| Formula | System | Theory | Remark | Infrared intensity (per cell, field normal to the surface) [km/mol] |
|---|---|---|---|---|
| Q³ α-cristobalite SiO₂(101) surface (4.9 SiOH nm⁻²) | band of the antisymmetric C-H stretch of CH3 bonded to O (2 modes per cell) at the reacting site after the step O-HfCl3* + MeOH → O-HfCl2(OMe)* + HCl (earlier: HfCl4 binds at O-H and loses Cl as HCl), 1.6 nm² supercell | r2SCAN+rVV10 | not checked against measurements; the product may have lower forms | 9.2 |